crystal, system, method, remark, molecular adsorption energy (negative if bound) [eV]
amorphous Si3N4 with 4.3 NH2 and 4.3 NH per nm², "tris(dimethylamino)silane adsorbed, 1.16 nm² cell", rev-vdW-DF2//r²SCAN+rVV10, not checked against measurements; one patch of a glass that a learned potential made; the reference surface relaxed to a lower form; the slab has a lower form, -0.71
amorphous TiO2 with 4.1×10¹⁴ OH/cm², "tetrakis(dimethylamido)titanium adsorbed on a full inhibitor layer of bis(dimethylamino)dimethylsilane (bound by SiMe2(NMe2)2 + H* → SiC4H12N* + C2H7N; 2.0 per nm²), less one molecule per cell,, cell footprint 1.46 nm²", rev-vdW-DF2//r²SCAN+rVV10, not checked against measurements; one patch of a glass that a learned potential made, -1.23
amorphous HfO2 with 6.7 OH per nm², "HfCl4 adsorbed on a full inhibitor layer of butanethiol (bound by BuSH + OH* → C4H9S* + H2O; 3.3 per nm²), 1.19 nm² cell", rev-vdW-DF2//r²SCAN+rVV10, not checked against measurements; includes a rearrangement of the surface; one patch of a glass that a learned potential made, -1.23
amorphous SiO2 with 4.1×10¹⁴ OH/cm², "dichlorobis(cyclopentadienyl)hafnium adsorbed on a full inhibitor layer of acetic acid (bound by AcOH + OH* → C2H3O2* + H2O; 3.4 per nm²), cell footprint 1.45 nm²", ωB97M-V//r²SCAN+rVV10, not checked against measurements; one patch of a glass that a learned potential made; the slab has a lower form, -1.05
Pt(111) (clean surface), "tricarbonyl(trimethylenemethane)ruthenium adsorbed on a full inhibitor layer of aniline (bound by aniline → aniline*; 1.8 per nm²), less one molecule per cell,, cell footprint 1.67 nm²", rev-vdW-DF2//r²SCAN+rVV10, not checked against measurements, -3.32
Mo(110) (clean surface), "Mo(CO)6 adsorbed on a full inhibitor layer of ethanol (bound by EtOH → C2H5O* + ½ H2; 5.9 per nm²), less one molecule per cell,, cell footprint 1.54 nm²", optB88-vdW//r²SCAN+rVV10, "not checked against measurements; the adsorbed molecule has taken so much charge that it has all but reacted; the inhibitors move aside, over an unknown barrier; the reference layer relaxed to a lower form", -2.77
W(110) (clean surface), "Mo(CO)6 adsorbed on a full inhibitor layer of thiophene (bound by thiophene → C4H4S*; 2.7 per nm²), cell footprint 1.48 nm²", r²SCAN+rVV10, not checked against measurements, -0.61
amorphous Ta2O5 with 4.7 OH per nm², "MoCl5 adsorbed on a full inhibitor layer of butanethiol (bound by BuSH + OH* → C4H9S* + H2O; 3.1 per nm²), 1.27 nm² cell", HSE06-D3(BJ)//r²SCAN+rVV10, not checked against measurements; one patch of a glass that a learned potential made; other bonds change too; the slab has a lower form, -1.50